Simulation summary

zirconium titanium nickel silicide ZrTiNi₂Si₂ (P-4m2, no. 115), cell parameters taken from ZrTiPt₂Si₂
functional: HSE06 hybrid DFT
elastic constant C33: 148.3 GPa
elastic constant C44: 68.90 GPa
Poisson's ratio (Hill average): 0.166
longitudinal speed of sound in a polycrystal: 5.723 km/s
transverse speed of sound in a polycrystal: 3.621 km/s
elastic Debye temperature: 455.0 K

Rh₃Ni₃Cu₂Al₈ intermetallic (P4/mmm, no. 123)
functional: DFT (PBEsol)
elastic constant C33: 226.5 GPa
elastic constant C44: 115.6 GPa
Poisson's ratio (Hill average): 0.304
longitudinal speed of sound in a polycrystal: 6.413 km/s
transverse speed of sound in a polycrystal: 3.404 km/s
elastic Debye temperature: 487.0 K

Pt3CuAl2 (P3m1), on the lattice of Ni3CuAl2
functional: r2SCAN meta-GGA
elastic constant C33: 727.4 GPa
elastic constant C44: 120.6 GPa
Poisson's ratio (Hill average): 0.361
longitudinal speed of sound in a polycrystal: 6.333 km/s
transverse speed of sound in a polycrystal: 2.955 km/s
elastic Debye temperature: 435.0 K

TaTi₅Pt₂ intermetallic (P-4m2, no. 115), cell parameters taken from TaTi₅Fe₂
functional: HSE06 hybrid DFT
elastic constant C33: 293.9 GPa
elastic constant C44: 94.13 GPa
Poisson's ratio (Hill average): 0.330
longitudinal speed of sound in a polycrystal: 5.709 km/s
transverse speed of sound in a polycrystal: 2.875 km/s
elastic Debye temperature: 390.5 K